First-principles data

Q: What does B1WC give for In6AlAs2Sb5 (Cm, monoclinic)?
A: The calculated energy band gap is 0.37 eV.

Q: What does r2SCAN+SOC give for Au4SnGeSb2 (Cmmm, orthorhombic) (remark: doubtful: it includes the strain energy of another functional's geometry)?
A: The relative energy E_rel (reference: P2/m ordering) is -3.928 meV/atom.

Task: estimate the DFT-HSE06 result for alpha-Zn2V2O7 (C2/c).
Answer: calculated direct band gap 4.100 eV

Task: estimate the DFT-r2SCAN result for Bi2SbS (R-3m, rhombohedral).
Answer: crystallographic density Dx 8.304 g/cm^3, mean NN distance 3.035 angstrom, lattice parameter along the a axis 4.480 angstrom, unit-cell edge length c 19.74 angstrom and average of the 6 shortest interatomic distances from the Sb site 3.129 angstrom

Q: What does DFT-HSE06 give for IrMn (P4/mmm, tetragonal)?
A: The heat of formation is -0.23 eV per atom.

Q: What does DFT-HSE06 give for Fe2Pt3Pd2 (C2/m) (on the lattice of Fe2Pt3Ni2)?
A: The calculated energy band gap is 0.00 eV.

Q: What does DFT-PBEsol give for In2Al2NAs3 (Pmm2) (+1% uniaxial strain along [001])?
A: The volume is 21.6 Å3/atom.

Q: What does DFT-PBEsol give for GaIn4P2As3 (R3m, rhombohedral)?
A: The volume is 26.0 Å3/atom.

Task: estimate the DFT (LDA) result for Co2AuSn (P4/mmm, tetragonal) (+1% biaxial strain in the (100) plane).
Answer: DOS near EF (about ±0.2 eV) 0.927 states/eV per atom, mean Fermi speed 1.884 10⁵ m/s, near-EF spin polarization -60.05 %, max. atomic spin moment ms 0.599 μ_B, energy difference ΔE with respect to the unstrained lattice 2.545 meV/atom and half-trace of the in-plane stress tensor (compression negative) 3.001 GPa

Q: What does DFT (LDA) give for Ta2NbVC3 (Cm, monoclinic)?
A: The DOS near EF (about ±0.2 eV) is 0.457 states/eV per atom.

Q: What does HSE03 give for Nb2GaAl3 (R-3m)?
A: The K0 is 150 GPa.

Q: What does PET-MAD-S 1.6 (machine-learned potential) give for In2SbAsS6Se2 (P1, triclinic)?
A: The heat of formation is -0.34 eV per atom.

Task: estimate the r2SCAN-L result for Mn16SiGe (C2/m, monoclinic) (remark: doubtful: it includes the strain energy of another functional's geometry).
Answer: heat of formation 0.08 eV per atom

Q: What does PBEsol+D3(BJ) give for C4H6N2Se3 (P21/c, monoclinic)?
A: The calculated energy band gap is 2.26 eV.

Task: estimate the DFT-PBEsol result for Ca2LaPt2PdSn3 (Amm2, orthorhombic).
Answer: volume 22.1 Å3/atom

Q: What does rVV10 give for C4H10Se (P1, triclinic)?
A: The heat of formation is -0.17 eV per atom.

Q: What does v2-sregTM give for CdMoN2 (P63mc, hexagonal) (-1.5% uniaxial strain along [0001])?
A: The DOS near EF (about ±0.2 eV) is 0.135 states/eV per atom.

Task: estimate the HSE06+D3 result for C10H6S2 (P-1, triclinic) (at 1.5 GPa).
Answer: me* 1.27 m_0

Task: estimate the HSE06+D3(BJ) result for C20H14F4O4 (P-1, triclinic) (at 2 GPa) (remark: without LO-TO splitting).
Answer: highest Γ-point phonon frequency 3296 cm⁻¹

Q: What does mBJ give for C5N4 (R3c, rhombohedral)?
A: The me* is 4.38 m_0.

Q: What does DFT (LDA) give for IrCoRhAl4 (Amm2, orthorhombic) (-2% biaxial strain in the (001) plane)?
A: The DOS near EF (about ±0.2 eV) is 0.395 states/eV per atom.

Q: What does DFT (LDA) give for In4SbSe3 (I4/mmm) (-0.5% biaxial strain in the (001) plane)?
A: The calculated energy band gap is 0.00 eV.

Task: estimate the DFT-PBEsol result for LaYScGaC (Pmmm, orthorhombic) (+1.6% biaxial strain in the (001) plane).
Answer: volume 22.5 Å3/atom

Q: What does DFT (LDA) give for FeCo2Rh (I-4m2, tetragonal) (remark: doubtful)?
A: The volume is 10.8 Å3/atom.

Task: estimate the DFT-PBEsol result for ZrTaCrC (P-6m2).
Answer: DOS near EF (about ±0.2 eV) 1.061 states/eV per atom, near-EF spin polarization -5.18 % and max. atomic spin moment ms 0.515 μ_B

Task: estimate the DFT (LDA) result for PtPd3Ge4 (Pm) (+1.12% shear strain between [100] and [010]).
Answer: DOS near EF (about ±0.2 eV) 0.272 states/eV per atom

Task: estimate the HSE12s result for Hf3Pd2Al3 (P-62m, hexagonal) (-2% uniaxial strain along [1-100]).
Answer: DOS near EF (about ±0.2 eV) 0.452 states/eV per atom, energy difference ΔE with respect to the unstrained lattice 2.580 meV/atom and stress along the uniaxial loading direction (positive for tension) -2.234 GPa

Q: What does DFT-PBEsol give for LuGaB2O6 (R-3, rhombohedral)?
A: The K0 is 177 GPa.

Task: estimate the DFT-PBEsol result for Ge6Se5Te (C2/m, monoclinic) (-1% biaxial strain in the (010) plane).
Answer: energy difference ΔE with respect to the unstrained lattice 1.927 meV/atom and half-trace of the in-plane stress tensor (compression negative) -1.411 GPa

Task: estimate the MACE-MPA-0 (machine-learned potential) result for Mg7CdO8 (R-3m).
Answer: heat of formation -2.60 eV per atom

Task: estimate the rev-vdW-DF2 result for Sn6P3Se4S2 (C2/m, monoclinic).
Answer: DOS near EF (about ±0.4 eV) 0.252 states/eV per atom

Q: What does DFT-HSE06 give for CsRb2TcO4 (I-4, tetragonal) (remark: doubtful: two programs disagree under PBEsol)?
A: The heat of formation is -1.56 eV per atom.